Calculated properties

Within DFT-r2SCAN, La3Mg3Pt2Au (P-62m) is found to have a wavelength of the dip in R(λ) of 400 nm and a reflectance at the dip minimum of 38 %.
Within DFT-r2SCAN, Mn6Ga2N (P4/mmm) is found to have a wavelength of the dip in R(λ) of 480 nm and a reflectance at the dip minimum of 40 %.
Within r²SCAN+rVV10, InTi3S6 (P-3m1) is found to have a wavelength of the dip in R(λ) of 400 nm and a reflectance at the dip minimum of 27 %.
La2Rh3Ga (R-3m) was studied in DFT-r2SCAN, where its wavelength of the dip in R(λ) equals 490 nm and its reflectance at the dip minimum equals 50 %.
Cu2SeS3 (Pm) was studied in DFT-r2SCAN, where its wavelength of the dip in R(λ) equals 570 nm and its reflectance at the dip minimum equals 12 %.
Within DFT-r2SCAN, Sc3Pd4Ga (P4/mmm) is found to have a wavelength of the dip in R(λ) of 460 nm and a reflectance at the dip minimum of 31 %.
Within DFT-r2SCAN, La2Rh2H5 (Imma) is found to have a wavelength of the dip in R(λ) of 560 nm and a reflectance at the dip minimum of 28 %.
Mg2ZnGa (P4/mmm) was studied in DFT-r2SCAN, where its wavelength of the dip in R(λ) equals 580 nm and its reflectance at the dip minimum equals 65 %.
MgCuGe (I4/mmm) was studied in DFT-r2SCAN, where its wavelength of the dip in R(λ) equals 420 nm and its reflectance at the dip minimum equals 39 %.
Fe2NiGaN (P4/mmm) was studied in DFT-r2SCAN, where its wavelength of the dip in R(λ) equals 420 nm and its reflectance at the dip minimum equals 43 %.
ordered LaSb0.25P0.75 (Pmmm) was studied in r²SCAN+rVV10, where its wavelength of the dip in R(λ) equals 520 nm and its reflectance at the dip minimum equals 31 %.
Within r²SCAN+rVV10, AuAlBr5 (C2/c) is found to have a wavelength of the dip in R(λ) of 540 nm and a reflectance at the dip minimum of 8 %.
Within DFT-r2SCAN, CeNi2Si2 (I4/mmm) is found to have a wavelength of the dip in R(λ) of 460 nm and a reflectance at the dip minimum of 34 %.
Within DFT-r2SCAN, FeAgZn2 (P4/mmm) is found to have a wavelength of the dip in R(λ) of 390 nm and a reflectance at the dip minimum of 45 %.
Within DFT-r2SCAN, Hf4NiSi (I422) is found to have a wavelength of the dip in R(λ) of 520 nm and a reflectance at the dip minimum of 45 %.
InNb6Te8 (P-6) was studied in DFT-r2SCAN, where its wavelength of the dip in R(λ) equals 430 nm and its reflectance at the dip minimum equals 42 %.
Ca2AgIn (Fm-3m) was studied in DFT-r2SCAN, where its wavelength of the dip in R(λ) equals 580 nm and its reflectance at the dip minimum equals 29 %.
Mg2Ag (P-62m) was studied in DFT-r2SCAN, where its wavelength of the dip in R(λ) equals 720 nm and its reflectance at the dip minimum equals 70 %.
Within DFT-r2SCAN, ordered Ba0.5Sr0.5Au (P4/mmm) is found to have a wavelength of the dip in R(λ) of 440 nm and a reflectance at the dip minimum of 16 %.
Within DFT-r2SCAN, Rh3InC (Pm-3m) is found to have a wavelength of the dip in R(λ) of 520 nm and a reflectance at the dip minimum of 48 %.
Within DFT-r2SCAN, Sc3Pt2Zn (P-3m1) is found to have a wavelength of the dip in R(λ) of 440 nm and a reflectance at the dip minimum of 26 %.
Within DFT-r2SCAN, CaRh2SiP (I4mm) is found to have a wavelength of the dip in R(λ) of 460 nm and a reflectance at the dip minimum of 36 %.
Sc3Hf2TaN6 (C2/m) was studied in DFT-r2SCAN, where its wavelength of the dip in R(λ) equals 400 nm and its reflectance at the dip minimum equals 9 %.
YHf2Ir2 (I4/mmm) was studied in DFT-r2SCAN, where its wavelength of the dip in R(λ) equals 460 nm and its reflectance at the dip minimum equals 38 %.